PBEsol+D3(BJ) predicts that Cd5S3Se2 in Imm2 (remark: doubtful: it includes the strain energy of another functional's geometry) has an energy of formation of -0.56 eV/atom. hybrid DFT (HSE06) predicts that the Te(001) surface in Pm$\bar{3}$m, #221 (6.5 Å thick layer) has a computed band gap of 0.00 eV. In the lab, bulk Te (phase not stated) shows a band gap of 0.32 eV (linear extrapolation to 0 K, conductivity and Hall effect). DFT (r2SCAN) gives the (010) facet of MnFe$_2$Co$_3$ intermetallic in Cmmm, #65 (12.0 Å thick layer) a work function of 4.56 eV. DFT (r2SCAN) gives the point defect Ni$_\text{i}^{0}$ in Ni$_2$In$_2$Bi intermetallic in P3m1, #156 (simulation box of 30 atoms) a largest shift of a host atom of 0.198 Å. GW (G0W0@PBEsol) gives a two-dimensional crystal of thallium copper sulfide TlCuS in P4/nmm, #129 (thickness 1 layer) a computed band gap of 1.27 eV. HISS gives La₄PdPSe₂ in P2/m an elastic Debye temperature of 251.3 K. DFT (PBEsol) predicts that the point defect C$_\text{i}^{0}$ in VWRh$_6$ intermetallic in P$\bar{6}$m2, #187 (simulation box of 24 atoms) has a density of states within about 0.4 eV of the Fermi level of 0.744 states/eV per atom. hybrid DFT (HSE06) predicts that the (001) facet of lanthanum platinum germanide LaPt$_2$Ge in Cmcm, #63 (12.5 Å thick layer) (remark: doubtful: it includes the strain energy of another functional's geometry) has a surface energy of 1.02 J/m2.